DFT results

Formula & Symmetry & System & Theory & Volume [Å³/atom] \\
\hline
CsGeI2Br & Pmmm & +0.8% biaxial strain in the (001) plane & DFT-PBEsol & 38.0 \\
SnPtS4 & P-3m1 & - & MACE-MPA-0+D3(BJ) (machine-learned potential) & 20.7 \\